First-principles data

YCoC (space group P42/mmc); r²SCAN; compression modulus 135 GPa
Ba3AlN3 (space group P21/c), temperature: 900, bands: hse06, carriers: electrons, doping: 19; phonons at Γ and the response to a field (r2SCAN); static permittivity entered in the AMSET transport calculation 24.1; effective polar optical phonon energy 45 meV
monoclinic yttrium oxytungstate; r²SCAN; compression modulus 165 GPa
BeAl2SiO6 (space group P-1); r²SCAN; formation enthalpy -3.13 eV per atom
Sn4As3 (space group R-3m); r²SCAN; mass per unit volume 6.54 g cm⁻³; decomposition energy (negative if stable) 15 meV/atom; DOS at the Fermi level 0.33 per eV per atom
PdZrS2 (space group P3m1); r2SCAN+rVV10; total magnetic moment per atom 0.00 Bohr magnetons per atom
SnSe (space group P41212), (001) surface; r2SCAN+rVV10; surface formation energy 0.25 J m-2
monoclinic AlZnKS₃ (space group Cc); r²SCAN; total magnetic moment per atom 0.00 Bohr magnetons per atom
TiO (space group I4/mmm); r2SCAN+U (remark: the magnetic order is undecided); maximum local magnetic moment 1.21 Bohr magnetons; magnetization 0.00 T
tetragonal Al₃CuDy (space group I4mm); r²SCAN; lowest principal value of ρ_e-ph at 300 K from the r2SCAN functional 10.15 uOhm cm; resistivity anisotropy ρ_max/ρ_min (r2SCAN) 1.86; Ziman resistivity ρ_e-ph at T = 77 K (r²SCAN) 1.84 uOhm cm; phonon-limited (1/ρ)(dρ/dT) at T = 300 K from r2SCAN 0.374 % per K; Drude mean free time of electrons at 300 K from the r2SCAN functional 18.3 fs; plasma energy ħω_p (r2SCAN) 4.72 eV
cubic WYBaRbO₆ (space group F4̄3m); r²SCAN; V/N 14.7 Å³/atom
orthorhombic CuCsSe₄ (space group P2₁2₁2₁); r2SCAN+rVV10; compression modulus 18 GPa